DFT results

| Crystal | Symmetry | System | Theory | Remark | net spin magnetic moment per cell [μB] | Largest local spin magnetic moment μ_spin [μB] |
|---|---|---|---|---|---|---|
| AgCsTeS₃ | No. 14 | Cd substituting for Ag (CdAg), 1 in 4 | DFT-LDA | doubtful | 0.307 | 0.025 |